Calculated properties

When elemental iron (No. 229) is calculated with DFT-PBEsol, the atomic magnetic moment of Fe is 2.11 μB.